Simulation summary

Y7Rh2S2 (space group Imm2) by DFT-r2SCAN -> DOS at E_F 0.56 per eV per atom
Ce3Pd4Si4 (space group Immm) by DFT-r2SCAN -> DOS at E_F 0.90 per eV per atom
Sc2CrC2 (space group C2/m) by DFT-r2SCAN -> DOS at E_F 0.38 per eV per atom
Gd2Al3Ge4 (space group Cmce) by DFT-r2SCAN -> DOS at E_F 0.27 per eV per atom
FeRh9Ir2 (space group P4/mmm) by DFT-r2SCAN -> DOS at E_F 1.00 per eV per atom
V12Au3Si (space group Pmmm) by DFT-r2SCAN -> DOS at E_F 1.03 per eV per atom
Sc5Fe2Au (space group I4/mcm) by DFT-r2SCAN -> DOS at E_F 0.69 per eV per atom
YSc2In3 (space group P4/mmm) by DFT-r2SCAN -> DOS at E_F 0.41 per eV per atom
ScCoP (space group Pnma) by DFT-r2SCAN -> DOS at E_F 0.30 per eV per atom
cubic Laves phase PuNi2 by DFT-r2SCAN -> DOS at E_F 0.51 per eV per atom
Yb3Ge5 (space group P-62m) by DFT-r2SCAN -> DOS at E_F 0.68 per eV per atom
CsAmSe2 (space group R-3m) by r²SCAN+rVV10 -> DOS at E_F 0.66 per eV per atom